Crystal  Symmetry  System  Functional  Result
molybdenum phosphide (MoP)  P-6m2  +1.5% axial strain along [1-100] at fixed cross-section  PET-OMAD-S (machine-learned potential)  E<sub>strained</sub> − E<sub>unstrained</sub> 2.841 meV/atom; uniaxial normal stress (compression negative) 4.265 GPa
cubic gallium arsenide  -  +2.4% axial strain along [110] at fixed cross-section  PET-OMAD-S (machine-learned potential)  E<sub>strained</sub> − E<sub>unstrained</sub> 4.751 meV/atom; uniaxial normal stress (compression negative) 2.713 GPa
potassium sulfide (K<sub>2</sub>S)  Fm-3m  +2% [111] uniaxial strain  PET-OMat-S (machine-learned potential)  E<sub>strained</sub> − E<sub>unstrained</sub> 0.870 meV/atom; uniaxial normal stress (compression negative) 0.385 GPa
zinc-blende GaP  F-43m  +2.4% biaxial strain in the (001) plane, other dimensions held  GFN1-xTB (tight binding)  E<sub>strained</sub> − E<sub>unstrained</sub> 11.87 meV/atom; mean in-plane normal stress in the tension-positive convention 3.324 GPa
C  Fd-3m  +0.8% biaxial strain in the (001) plane  DFT (PBEsol)  E<sub>strained</sub> − E<sub>unstrained</sub> 2.488 meV/atom; mean in-plane normal stress in the tension-positive convention 9.108 GPa
antifluorite lithium selenide  -  -2% [111] uniaxial strain  DFT (PBE)  E<sub>strained</sub> − E<sub>unstrained</sub> 1.639 meV/atom; uniaxial normal stress (compression negative) -1.352 GPa
calcium carbide (CaC<sub>2</sub>)  I4/mmm  +2.4% (100) biaxial strain  optB88-vdW  E<sub>strained</sub> − E<sub>unstrained</sub> 9.370 meV/atom; mean in-plane normal stress in the tension-positive convention 3.847 GPa
fcc Ir  Fm-3m  +2.4% uniaxial strain along [001]  PET-MAD-S 1.6 (machine-learned potential)  E<sub>strained</sub> − E<sub>unstrained</sub> 9.466 meV/atom; uniaxial normal stress (compression negative) 9.027 GPa
zinc-blende aluminum phosphide  -  +1.5% [001]/[110] shear strain  GFN1-xTB (tight binding)  E<sub>strained</sub> − E<sub>unstrained</sub> 0.726 meV/atom; shear stress 0.721 GPa
NaNCO  R3m  -2% (11-20) biaxial strain  DFT (r2SCAN)  E<sub>strained</sub> − E<sub>unstrained</sub> 3.008 meV/atom; mean in-plane normal stress in the tension-positive convention -1.574 GPa
hcp magnesium  P6<sub>3</sub>/mmc  +0.5% (0001) biaxial strain  SevenNet-l3i5 (machine-learned potential)  E<sub>strained</sub> − E<sub>unstrained</sub> 0.172 meV/atom; mean in-plane normal stress in the tension-positive convention 0.231 GPa
delta-tungsten carbide  -  +1.5% (10-10) biaxial strain  CHGNet 0.3.0 (machine-learned potential)  E<sub>strained</sub> − E<sub>unstrained</sub> 5.912 meV/atom; mean in-plane normal stress in the tension-positive convention 4.830 GPa
KLaS2  R-3m  +3% biaxial strain in the (0001) plane  DFT (PBEsol)  E<sub>strained</sub> − E<sub>unstrained</sub> 13.64 meV/atom; mean in-plane normal stress in the tension-positive convention 2.562 GPa
B<sub>2</sub>NP  P-4m2  +4.5% [001] uniaxial strain  optB88-vdW  E<sub>strained</sub> − E<sub>unstrained</sub> 24.75 meV/atom; uniaxial normal stress (compression negative) 19.76 GPa
HfPtSi  F-43m  (111) in-plane biaxial strain of +1.5%, no out-of-plane cell relaxation  vdW-DF-cx  E<sub>strained</sub> − E<sub>unstrained</sub> 10.72 meV/atom; mean in-plane normal stress in the tension-positive convention 5.940 GPa
rock-salt hafnium carbide  Fm-3m  +3% [001] uniaxial strain  PET-OMAD-S (machine-learned potential)  E<sub>strained</sub> − E<sub>unstrained</sub> 15.02 meV/atom; uniaxial normal stress (compression negative) 12.68 GPa